Computed values

Crystal  Space group  Case  Method  Atomic volume [Å³/atom]
In7GaSb8  P-4m2  +0.8% uniaxial strain along [110]  r2SCAN meta-GGA  34.5
CdNa4As2  R-3m, #166  -  r2SCAN meta-GGA  28.3